Simulation summary

[r2SCAN with HSE06 band edges] ordered Hf₀.₅Zr₀.₅O₂ (space group Cmmm), phosphorus substitutional on oxygen, Wyckoff site 4g with 1 Hf and 2 Zr neighbors at an average distance of 2.10 Å (remark: an unsure finite-size correction; the host's gap may be too narrow; this method missed its lab check): transition level (5+/7+) above E_v = 2.09 eV, transition level (5+/7+) below E_c = 3.21 eV
[PBEsol on HSE06 geometries] HfO₂ (space group Pca2₁), complex formed by a lanthanum substitutional on hafnium and a hydrogen interstitial, charge +1, spin 1/2, about C1 symmetry, nucleus: H with 1 O at 0.97 Å, 2 Hf at 2.40 to 2.43 Å and 1 La at 2.87 Å, part of the defect, 3.94 Å from the atom with the most spin (remark: a lower, rearranged state exists; the electron may be partly the host's own): ¹H Fermi contact coupling = -0.26 MHz, axial component b of the ¹H hyperfine tensor (with A∥ = a + 2b) = 0.76 MHz, atomic spin population (Voronoi partitioning) = 0.000 electrons